Simulation summary

At the r²SCAN on HSE06 geometries level, a vacancy–hydrogen defect pair (V_N–H_i) in wurtzite GaN (charge +1, spin 1/2, about Cs symmetry, nucleus: Ga with 4 N at 1.94 to 1.95 Å, 3.12 Å from the atom with the most spin, mean of 2 alike) (remark: this charge is never the stable one; the sign means little, as η is near 1) shows a ⁶⁹Ga quadrupolar coupling constant CQ of 5.22 MHz.